Simulation summary

Within DFT (r2SCAN), a neutral As vacancy in Na3AlAs2 (Ibam) (48-atom cell) is found to have a net spin magnetic moment per cell of 1 μ_B and a highest spin magnetic moment among all atomic sites of 0.059 μ_B.
Within DFT (r2SCAN), a Se_{Nb} center in fergusonite YNbO₄ (substitution level 1/4) is found to have a net spin magnetic moment per cell of 1 μ_B and a highest spin magnetic moment among all atomic sites of 0.272 μ_B.
Within r2SCAN+D3(BJ), a neutral V_{Ba} center (next to 2 S, 3 Se and 1 Te) in monoclinic Ba₆SSe₃Te₂ (C2/m, #12) (36-site supercell) (remark: doubtful: the moment doesn't fit the electron count, so bands are partly filled on this k-mesh) is found to have a net spin magnetic moment per cell of 1.111 μ_B and a highest spin magnetic moment among all atomic sites of 0.349 μ_B.
A Ge_{Ga} center (site 1 of 6) in rhombohedral InGa₆P₃As₄ (R3m, #160) (substitution level 1/18) was studied in DFT (r2SCAN) (remark: doubtful), where its net spin magnetic moment per cell equals 0.375 μ_B and its highest spin magnetic moment among all atomic sites equals 0.059 μ_B.
Ni substituting for Zn in spinel ZnGa2O4 (Fd-3m) (1 in 4) was studied in r2SCAN+rVV10, where its net spin magnetic moment per cell equals 2 μ_B and its highest spin magnetic moment among all atomic sites equals 1.616 μ_B.
Within DFT (PBEsol), a Li_{Cd} center in tetragonal Rb₂SrCdAs₂ (P4̄m2, #115) (substitution level 1/4) is found to have a net spin magnetic moment per cell of 0.992 μ_B and a highest spin magnetic moment among all atomic sites of 0.114 μ_B.
Within DFT (LDA), Sn substituting for Y in M-YTaO4 (C2/c) (1 in 4) (remark: doubtful) is found to have a net spin magnetic moment per cell of 0.000 μ_B and a highest spin magnetic moment among all atomic sites of 0.000 μ_B.
A Zr_{Ni} center in gamma-Ni₂SiO₄ (substitution level 1/16) was studied in BEEF-vdW, where its net spin magnetic moment per cell equals 28 μ_B and its highest spin magnetic moment among all atomic sites equals 1.561 μ_B.
Within hybrid DFT (HSE06), a Fe_{Bi} center in cubic Ba₄ScBi₃O₁₂ (Im3̄m, #229) (substitution level 1/6) is found to have a net spin magnetic moment per cell of 5 μ_B and a highest spin magnetic moment among all atomic sites of 4.139 μ_B.
Within r2SCAN+D3(BJ)-ATM, triclinic LuGaB₂O₅N (P1, #1) (long dopant–dopant distance) is found to have a net spin magnetic moment per cell of 2 μ_B and a highest spin magnetic moment among all atomic sites of 0.508 μ_B.
A neutral V_{O} center (site 3 of 4) in triclinic FePO₄ (P1̄, #2) (36-site supercell) was studied in r2SCAN+rVV10, where its net spin magnetic moment per cell equals 0.000 μ_B and its highest spin magnetic moment among all atomic sites equals 3.976 μ_B.
A Si_{O} center (next to 2 Mg and 2 Ti) in pseudobrookite-type MgTi₂O₅ (substitution level 1/30) was studied in DFT (r2SCAN), where its net spin magnetic moment per cell equals 2 μ_B and its highest spin magnetic moment among all atomic sites equals 0.751 μ_B.